formula  case  functional  remark  result
clean (001)-oriented C54 TiSi₂ surface  surface Si atom (bonded to 2 Si and 4 Ti, and to Si of the adsorbate; 0.1 Å above the adsorbate-free surface's top heavy atom) beside reacted SiMe2Cl2 (split into C2H6ClSi (on Si and Ti) and Cl (on Ti)), coverage 0.64 per nm²  r²SCAN+rVV10  the thin slab distorts; the surface is metastable, as it has a lower form; other products may be lower  minimum Si–Si bond length 2.54 Å; longest Si–Si bond 2.61 Å; shortest Si–Ti bond 2.65 Å; maximum Si–Ti bond length 2.91 Å; Si–Si bond length to the adsorbate 2.33 Å
Si(111), with one Cl on each top Si atom  surface Si atom (bonded to 3 Si, and to O of the adsorbate; 2.8 Å below the adsorbate-free surface's top heavy atom) beside reacted H2O2 (split into H2O (with no bond to the surface) and O (on Si)), coverage 0.87 per nm²  r²SCAN+rVV10  other products may be lower  minimum Si–Si bond length 2.31 Å; longest Si–Si bond 2.36 Å; distance from surface Si to the bonded O atom of the adsorbate 1.63 Å